Simulation summary

| formula | space group | method | resistivity × MFP, worst axis [×10⁻¹⁶ Ω m²] |
|---|---|---|---|
| monoclinic AlZn2Au8 | C2/m | r2SCAN meta-GGA | 14.3 |
| tetragonal SnAu2Cu2 | P4/mbm | r2SCAN meta-GGA | 17.1 |
| Ca2Au6In3 | Cmmm | r2SCAN meta-GGA | 15.3 |
| tetragonal Ir2CaSi2 | I4/mmm | r2SCAN meta-GGA | 19.8 |